First-principles data

HSE06 + SOC gives holes in orthorhombic rubidium cadmium bromide (space group Pnma) a Seebeck coefficient at 600 K (doping 1e+18 per cm³) of 767 μV/K, a Seebeck coefficient at 600 K (doping 1e+19 per cm³) of 568 μV/K, a Seebeck coefficient at 600 K (doping 1e+20 per cm³) of 371 μV/K and a Seebeck coefficient at 600 K (doping 1e+21 per cm³) of 179 μV/K. DFT (r2SCAN) gives φ-AgIn2 (space group I4/mcm) a resistivity at 300 K of 13 μΩ cm. DFT (r2SCAN) predicts that rock-salt calcium sulfide has a Frohlich coupling (hole) of 1.9 and a Frohlich coupling (electron) of 1.5. r2SCAN + SOC predicts that holes in monoclinic Ag5AuF6 (space group C2/m) (remark: The undoped crystal's own electrons and holes change the coefficient by 10 μV/K or more up to 10¹⁸ per cm³ at 600 K and up to 10²⁰ at 900 K, and the second set's often at heavier doping and lower temperature too. Those values, of which some even have their sign reversed, hang on the gap, and on giving electrons and holes the same relaxation time. r2SCAN usually makes a gap too narrow. HSE06 gives these bands a gap of 1.76 eV) has a Seebeck coefficient at 300 K (doping 1e+18 per cm³) of 662 μV/K, a Seebeck coefficient at 300 K (doping 1e+19 per cm³) of 464 μV/K, a Seebeck coefficient at 300 K (doping 1e+20 per cm³) of 274 μV/K and a Seebeck coefficient at 300 K (doping 1e+21 per cm³) of 121 μV/K. DFT (r2SCAN) gives monoclinic calcium hexaborate (space group P21/c) (at 600 K) a cubic forces at classical thermal displacements percent of harmonic of 17, a four phonon percent of heat carrying phonons scattering of 22 and a tunnelling percent of conductivity of 59. r2SCAN+rVV10 gives trigonal Ca3TeSe2 (space group P-3m1) (at 600 K) a frequency below which heat is carried (50%) of 58 cm-1 and a frequency below which heat is carried (90%) of 123 cm-1. r2SCAN + SOC predicts that n-type conduction in orthorhombic Rb2Zn3S4 (space group Ibam) has a Seebeck coefficient at 300 K (doping 1e+18 per cm³) of -327 μV/K, a Seebeck coefficient at 300 K (doping 1e+19 per cm³) of -147 μV/K and a Seebeck coefficient at 300 K (doping 1e+20 per cm³) of -39 μV/K. r2SCAN+U gives cubic Sr2CoTaO6 (space group Fm-3m) a mean on site force constant (Sr) of 105 N/m, a mean on site force constant (Co) of 446 N/m, a mean on site force constant (Ta) of 537 N/m and a mean on site force constant (O) of 223 N/m.